crystal, space group, system, functional, remark, result
ScNi5, P6/mmm, +2.4% biaxial strain parallel to (10-10), r2SCAN, -, density of states within about 0.2 eV of the Fermi level 0.781 states/eV per atom; spin polarisation near the Fermi level -54.63 %; largest spin moment on one atom 0.573 μB
Ca3VCAs2, P-6m2, -, PBE, "doubtful: the run may have ended in a false, metastable or unconverged electronic or spin state", density of states within about 0.2 eV of the Fermi level 0.941 states/eV per atom; largest spin moment on one atom 0.000 μB